Calculated properties

1. ordered Si0.5Ge0.5 (space group P1, no. 1): Tersoff (force field) alloy formation energy referenced to the R-3 phases of germanium and silicon 9.334 meV/atom
2. ordered Si0.875Ge0.125 (space group R3, no. 146): LAK (remark: doubtful: it includes the strain energy of another functional's geometry) alloy formation energy referenced to the R-3 phases of germanium and silicon 12.13 meV/atom